DFT results

| compound | space group | system | method | remark | result |
|---|---|---|---|---|---|
| Ni2Co3RuSi4 | Pmm2 | - | PBEsol+DMFT | - | largest screened d-shell local moment in the paramagnetic phase 0.154 μ_B; largest equal-time local magnetic moment of any d shell 1.425 μ_B; effective mass enhancement 1.305 |
| monoclinic C16H8Br2As2O2 | P2_1/c, no. 14 | - | MACE-MPA-0+D3(BJ) (machine-learned potential) | doubtful: the cells may differ in a second way, such as a distortion that only some of them made, so their differences needn't come from the stated change; without LO-TO splitting | maximum zone-center phonon frequency (no LO-TO splitting) 3470 cm-1 |
| tetragonal ordered Mg0.6Hg0.4Se | I-4m2, no. 119 | - | PBEsol | - | conduction-band effective mass 0.09 m₀ |
| rhombohedral V4WC4N | R-3m, no. 166 | - | PET-MAD-S 1.6 (machine-learned potential) | - | elastic constant C44 186.1 GPa; Poisson's ratio ν_H in the Hill approximation 0.246; longitudinal sound speed in the polycrystalline material 7.848 km s⁻¹; aggregate shear-wave velocity V_S 4.556 km s⁻¹; Debye temperature Θ_D from the average sound velocity 718.3 K |
| SrPtCl6 | R-3m | - | r2SCAN+rVV10 | - | calculated band-gap energy 1.82 eV |
| B3N2As | R32 | -2.25% biaxial strain in the (0001) plane | GFN1-xTB (tight binding) | doubtful: it relaxed to a cell whose proportions differ from the given one's by over 8% | E(ε) − E(0) 16.57 meV per atom; average of the two in-plane principal stresses (tension taken as positive) -10.23 GPa |
| tetragonal CoAu3 | I4/mmm, no. 139 | - | PBEsol | not the ground state | mean atomic volume 15.5 Å^3/atom |
| CuGaSeS | P-4 | - | PET-MAD-S 1.6 (machine-learned potential) | - | lowest optical-branch frequency at the BZ center (negative for an imaginary mode) 53.67 cm-1 |